Simulation summary

Gold substituting for silicon (Au_{Si}) in β-Si3N4 (M_tot = 1 μ_B at q = 0, M_tot = 0 μ_B at q = -1) was studied in HISS (remark: the spin is unsure; such values missed their lab check), where its Franck–Condon shift dFC in charge state 0, from the geometry of charge state -1 equals 0.63 eV, its S (q = 0, from the q = -1 geometry) equals 15, its effective phonon energy ħΩ in charge state 0, along the 0/-1 configuration coordinate equals 31 meV, its Franck–Condon shift dFC in charge state -1, from the geometry of charge state 0 equals 0.69 eV, its S (q = -1, from the q = 0 geometry) equals 16 and its effective phonon energy ħΩ in charge state -1, along the 0/-1 configuration coordinate equals 34 meV. Substitutional oxygen (O_{Ge}) in Ge (M_tot = 1 μ_B at q = -1, M_tot = 0 μ_B at q = -2) was studied in r2SCAN meta-GGA (remark: it has rearranged away from the named sites; such values missed their lab check), where its Franck–Condon shift dFC in charge state -1, from the geometry of charge state -2 equals 0.11 eV, its S (q = -1, from the q = -2 geometry) equals 8.9, its effective phonon energy ħΩ in charge state -1, along the -1/-2 configuration coordinate equals 12 meV, its Franck–Condon shift dFC in charge state -2, from the geometry of charge state -1 equals 0.10 eV, its S (q = -2, from the q = -1 geometry) equals 9.3 and its effective phonon energy ħΩ in charge state -2, along the -1/-2 configuration coordinate equals 11 meV. Within HISS, silicon substituting for nitrogen (Si_{N}) in AlN (M_tot = 2 μ_B at q = +3, M_tot = 3 μ_B at q = +2) (remark: one charge is never the lowest (negative U); the spin is unsure; a lower electronic state was found; such values missed their lab check) is found to have a Franck–Condon shift dFC in charge state +3, from the geometry of charge state +2 of 1.81 eV and a Franck–Condon shift dFC in charge state +2, from the geometry of charge state +3 of 2.44 eV. Tellurium substituting for oxygen (Te_{O}) in β-Ga2O3 (C2/m, #12) (O site with Ga coordination number 3 and average bond distance 1.91 Å, supercell moment 1 μB for charge +5, 0 μB for charge +4) was studied in HISS (remark: it has rearranged away from the named sites; one charge is never the lowest (negative U); the same atoms are lower as another defect; an unsure charge correction; such values missed their lab check), where its Franck–Condon shift dFC in charge state +5, from the geometry of charge state +4 equals 1.53 eV, its S (q = +5, from the q = +4 geometry) equals 61, its effective phonon energy ħΩ in charge state +5, along the +5/+4 configuration coordinate equals 21 meV, its Franck–Condon shift dFC in charge state +4, from the geometry of charge state +5 equals 1.46 eV, its S (q = +4, from the q = +5 geometry) equals 67 and its effective phonon energy ħΩ in charge state +4, along the +5/+4 configuration coordinate equals 18 meV. Within HSE06 hybrid DFT, interstitial boron (B_{i}) in m-HfO2 (M_tot = 0 μ_B at q = +1, M_tot = 1 μ_B at q = 0) (remark: one charge is never the lowest (negative U); such values missed their lab check) is found to have a Franck–Condon shift dFC in charge state +1, from the geometry of charge state 0 of 1.41 eV, a S (q = +1, from the q = 0 geometry) of 34, an effective phonon energy ħΩ in charge state +1, along the +1/0 configuration coordinate of 37 meV and an effective phonon energy ħΩ in charge state 0, along the +1/0 configuration coordinate of 35 meV. Arsenic substituting for silicon neighboring interstitial hydrogen (As_{Si}–H_{i}) in alpha-quartz SiO2 (P3221, #154) (M_tot = 0 μ_B at q = +2, M_tot = 1 μ_B at q = +1) was studied in r2SCAN meta-GGA (remark: it has rearranged away from the named sites; one charge is never the lowest (negative U); the pair isn't bound at some charges; such values missed their lab check), where its Franck–Condon shift dFC in charge state +2, from the geometry of charge state +1 equals 2.88 eV and its Franck–Condon shift dFC in charge state +1, from the geometry of charge state +2 equals 3.01 eV. Within DD-r2SCAN, arsenic substituting for nitrogen neighboring a gallium monovacancy (As_{N}–V_{Ga}) in GaN (M_tot = 1 μ_B at q = 0, M_tot = 0 μ_B at q = -1) (remark: the same atoms are lower as another defect; it has rearranged away from the named sites; one charge is never the lowest (negative U); such values missed their lab check) is found to have a Franck–Condon shift dFC in charge state 0, from the geometry of charge state -1 of 1.49 eV and a Franck–Condon shift dFC in charge state -1, from the geometry of charge state 0 of 1.15 eV. Within HISS, W on Zr's site in monoclinic ZrO2 (P21/c) (net spin 0 μB at charge +2 and 1 μB at charge +1) (remark: such values missed their lab check) is found to have a Franck–Condon shift dFC in charge state +2, from the geometry of charge state +1 of 0.98 eV, a S (q = +2, from the q = +1 geometry) of 16, an effective phonon energy ħΩ in charge state +2, along the +2/+1 configuration coordinate of 56 meV, a Franck–Condon shift dFC in charge state +1, from the geometry of charge state +2 of 1.02 eV, a S (q = +1, from the q = +2 geometry) of 17 and an effective phonon energy ħΩ in charge state +1, along the +2/+1 configuration coordinate of 55 meV. Within r2SCAN meta-GGA, boron substituting for silicon (B_{Si}) in 4H-SiC (P63mc, #186) (Si(h) site, total magnetization 1 μ_B (q = 0) and 0 μ_B (q = -1)) (remark: from an extrapolated curve; such values missed their lab check) is found to have a Franck–Condon shift dFC in charge state 0, from the geometry of charge state -1 of 0.49 eV and a S (q = 0, from the q = -1 geometry) of 13. Within DD-r2SCAN, osmium substituting for aluminum (Os_{Al}) in α-Al2O3 (R-3c, #167) (total magnetic moment 1 μB for q = -4 and 2 μB for q = -5, metastable configuration at q = -4) (remark: one charge is never the lowest (negative U); the same atoms are lower as another defect; an unsure charge correction; such values missed their lab check) is found to have a Franck–Condon shift dFC in charge state -4, from the geometry of charge state -5 of 1.76 eV, a S (q = -4, from the q = -5 geometry) of 52, an effective phonon energy ħΩ in charge state -4, along the -4/-5 configuration coordinate of 28 meV, a Franck–Condon shift dFC in charge state -5, from the geometry of charge state -4 of 2.16 eV, a S (q = -5, from the q = -4 geometry) of 66 and an effective phonon energy ħΩ in charge state -5, along the -4/-5 configuration coordinate of 28 meV. Within r2SCAN meta-GGA, osmium substituting for gallium (Os_{Ga}) in InGaZnO4 (P2/m, #10) (ordered cations, spin moment of 2 μB in the +3 charge state and 1 μB in the +2 charge state) (remark: such values missed their lab check) is found to have a Franck–Condon shift dFC in charge state +3, from the geometry of charge state +2 of 0.82 eV, a S (q = +3, from the q = +2 geometry) of 24, an effective phonon energy ħΩ in charge state +3, along the +3/+2 configuration coordinate of 28 meV, a Franck–Condon shift dFC in charge state +2, from the geometry of charge state +3 of 0.84 eV, a S (q = +2, from the q = +3 geometry) of 24 and an effective phonon energy ħΩ in charge state +2, along the +3/+2 configuration coordinate of 29 meV. Within HISS, Sb on C's site in C (Fd-3m) (net spin 0 μB at charge +1 and 1 μB at charge 0) (remark: from an extrapolated curve; such values missed their lab check) is found to have a Franck–Condon shift dFC in charge state 0, from the geometry of charge state +1 of 0.16 eV and a S (q = 0, from the q = +1 geometry) of 4.7.